As replacing Si at the (113) twin boundary in C54-phase TiSi2, one solute atom per 0.72 nm², Miller indices for the setting with short a, intermediate b and long c by RPBE (remark: not checked against measurements; the fracture surfaces are metastable) => ΔW_sep per solute atom (Rice-Wang), solute at the most stable site of either fracture surface, negative for embrittlement -0.97 eV
fcc Cu Σ11 (113)[1-10] symmetric tilt grain boundary containing Ti solute, Γ = 1/0.85 atoms/nm² by r2SCAN meta-GGA (remark: only its sign was checked against measurements) => solute-induced change in the work of separation per solute atom in the Rice-Wang model, solute staying where cleavage leaves it (negative = embrittling) 0.47 eV, ΔW_sep per unit area, no solute redistribution after cleavage 0.09 J/m²
Cu at the Σ19 (116) symmetric tilt grain boundary about [1-10] in bcc Mo, Γ = 1/0.61 atoms/nm² by RPBE (remark: only its sign in r2SCAN was checked against measurements) => ΔW_sep per solute atom (Rice-Wang), solute at the most stable site of either fracture surface, negative for embrittlement -0.56 eV
Cl substituting for Si at the coincidence interface of C54 TiSi2(001) with Si-terminated 3C-SiC(111), area per solute 0.59 nm², commensurate at 3:7 surface cells, twist angle of 10.7°, in-plane strains of 1.6% and 1% in SiC, lattice axes labelled a < b < c by DFT (PBEsol) (remark: the same calculation in r2SCAN missed its lab check; an idealized interface, with no sites tried inside the SiC; includes a transfer of charge that parted faces wouldn't have) => solute-induced change in the work of separation per solute atom in the Rice-Wang model, solute on the SiC side after fracture (negative = embrittling) -1.85 eV
hcp-Ru STGB (10-13)[1-210] with Zn solute, Γ = 1/0.67 atoms/nm² by r2SCAN meta-GGA (remark: only its sign was checked against measurements; the host has moments that may be an artifact) => solute-induced change in the work of separation per solute atom in the Rice-Wang model, solute staying where cleavage leaves it (negative = embrittling) -0.96 eV, ΔW_sep per unit area, no solute redistribution after cleavage -0.23 J/m²
Cl-for-W substitution at the (114)[1-10] symmetric tilt grain boundary in WSi2 with the C11b structure, Γ = 1/0.82 atoms/nm² by r2SCAN meta-GGA (remark: not checked against measurements) => ΔW_sep per solute atom (Rice-Wang), solute at the most stable site of either fracture surface, negative for embrittlement -5.03 eV, solute-induced change in work of separation, with the solute at its most stable site on either fracture surface -0.99 J/m², surface binding energy of the solute with respect to a substitutional site in bulk WSi2, most stable site on either fracture surface, negative for binding -7.38 eV
N at the coincidence boundary between Rh (111) and Ti (0001), area per solute 1.00 nm², surface cell ratio 16:13, relative rotation 13.9°, residual Ti strain 1.6% / 1.6% by r2SCAN meta-GGA (remark: this method missed its lab check; an idealized interface, with no sites tried inside the Ti; a lower, rearranged form isn't counted; the conductor would break within itself first) => Rice-Wang embrittlement energy per solute atom, signed negative for embrittlers and positive for cohesion enhancers, solute ending up on the Ti fracture surface -1.03 eV, ΔW_sep (solute on the Ti fracture surface) -0.16 J/m²
boron at the coherent heterophase boundary joining the (111) plane of rhodium to the (0001) plane of ruthenium, area per solute 0.75 nm², surface cell ratio 1:1, relative rotation 0°, residual Ru strain -0.6% / -0.6% by DFT (PBEsol) (remark: the same calculation in r2SCAN missed its lab check; an idealized interface, with no sites tried inside the Ru; the conductor would break within itself first) => Rice-Wang embrittlement energy per solute atom, signed negative for embrittlers and positive for cohesion enhancers, solute ending up on the Rh fracture surface -0.26 eV
NiSi (MnP-type), (101) twin boundary, Ti on Ni site, Γ = 1/1.01 atoms/nm² by r2SCAN meta-GGA (remark: not checked against measurements; the fracture surfaces are metastable) => ΔW_sep per solute atom (Rice-Wang), solute at the most stable site of either fracture surface, negative for embrittlement -1.07 eV, solute-induced change in work of separation, with the solute at its most stable site on either fracture surface -0.17 J/m², surface binding energy of the solute with respect to a substitutional site in bulk NiSi, most stable site on either fracture surface, negative for binding -2.44 eV
interstitial carbon at the coincidence boundary between CoAl(110) and the Si-terminated (111) surface of 3C-SiC, A = 0.90 nm² per solute, coincidence lattice of 8:11 surface meshes, azimuthal rotation 12.4°, SiC strained by 3.1% and -3.3% by DFT (PBEsol) (remark: the same calculation in r2SCAN missed its lab check; an idealized interface, with no sites tried inside the SiC; the host has moments that may be an artifact; the interface was relaxed in a higher electronic state; includes a transfer of charge that parted faces wouldn't have) => solute-induced change in the work of separation per solute atom in the Rice-Wang model, solute on the SiC side after fracture (negative = embrittling) -0.66 eV
Zr at the coincidence interface of Ru(0001) with β-Si3N4(0001), one solute atom per 1.58 nm², matched at 25:3 surface cells, rotated by 30°, Si3N4 strained by 2.6% and 2.6% by DFT (PBEsol) (remark: the same calculation in r2SCAN missed its lab check; an idealized interface, with no sites tried inside the Si3N4; includes a transfer of charge that parted faces wouldn't have) => solute-induced change in the work of separation per solute atom in the Rice-Wang model, solute on the Si3N4 side after fracture (negative = embrittling) 0.80 eV
Cl at the Σ5 (001) twist GB in fcc Rh, Γ = 1/0.72 atoms/nm² by r2SCAN meta-GGA (remark: only its sign was checked against measurements) => ΔW_sep per solute atom (Rice-Wang), solute at the most stable site of either fracture surface, negative for embrittlement -3.73 eV, solute-induced change in work of separation, with the solute at its most stable site on either fracture surface -0.83 J/m²